Computed values

According to GGA-PBEsol, AlGa$_{3}$PAs$_{3}$ in P3m1, trigonal has a hole mass (harmonic mean over directions) of 0.161 m_e.

According to GGA-PBEsol, uranium oxysulfide in P4/nmm, tetragonal has an elastic constant C44 of 48.78 GPa, a Poisson's ratio (Hill average) of 0.313, a longitudinal speed of sound in a polycrystal of 4.649 km/s, a transverse speed of sound in a polycrystal of 2.427 km/s and an elastic Debye temperature of 324.7 K.

According to DFT-LDA, AgInSn in R3m has a density of states within about 0.2 eV of the Fermi level of 0.479 states/eV per atom and a mean Fermi velocity of 9.713 10⁵ m/s.

At the HSE level, Zn$_{4}$HgCd$_{3}$Se$_{8}$ in R3m, rhombohedral (at 3 gigapascals) shows a calculated smallest direct gap of 1.220 eV.

According to optPBE-vdW, Co$_{2}$TiZr$_{2}$Si$_{3}$ in Cmc2$_{1}$, orthorhombic (remark: doubtful: it includes the strain energy of another functional's geometry) has a formation energy of -0.8 eV/atom.

According to GGA-PBEsol, CaBaPH in P6$_{3}$mc, hexagonal has a bulk modulus of 37 GPa.

At the HSE level, AlTi$_{2}$N in P6$_{3}$/mmc, hexagonal shows a formation energy of -1.3 eV/atom.

At the vdW-DF3-opt1 level, HfS$_{2}$I$_{2}$ in P-1, triclinic (remark: doubtful: it includes the strain energy of another functional's geometry) shows a formation energy of -1.2 eV/atom.

According to GGA-PBEsol, Al$_{5}$GaP$_{5}$As in P3m1, trigonal has a volume of 21 Å³/atom.

At the GAM level, In$_{4}$B$_{2}$P$_{3}$As$_{3}$ in P3m1, trigonal shows a shear modulus (Hill average) of 17.87 GPa, a Young's modulus (Hill average) of 48.72 GPa, an elastic constant C11 of 72.07 GPa, an elastic constant C12 of 61.50 GPa, an elastic constant C13 of 30.54 GPa and an elastic constant C33 of 154.6 GPa.

According to HSE, Fe10CoPd in C2/m (-2% uniaxial strain along [010]) has a density of states within about 0.4 eV of the Fermi level of 0.373 states/eV per atom, a spin polarisation near the Fermi level of -47.71 % and a largest spin moment on one atom of 3.176 μB.

According to HSE, FeNb$_{2}$Ta$_{3}$ in Cmmm, orthorhombic ((110)-layered antiferromagnetic order) has a magnetic moment of 0.0 μB/atom.